Simulation summary

Rh (001) on SrO-terminated SrTiO₃ (001) (cubic perovskite structure) | r2SCAN+rVV10 (remark: this method failed a lab check: a work of adhesion's change between two substrates) | work of separation: 1.22 J m⁻² | work of adhesion (capped at twice the metal surface energy): 1.22 J m⁻² | Young contact angle θY: 127 degrees
monoclinic TaSb₂ (201̄)/cubic Gd₂O₃ (110) interface | r2SCAN+rVV10 | shortest interatomic distance across the interface: 2.08 Å | interfacial dipole energy: 1.95 eV
Li on Si(001) | DFT (r2SCAN) | interface energy: -0.25 J m⁻²
Nb₃Ge on 6H-SiC (0001) | r2SCAN with HSE06 band edges (remark: this method failed its lab check) | Schottky barrier to the conduction band: 0.83 eV | Schottky barrier to the valence band: 2.08 eV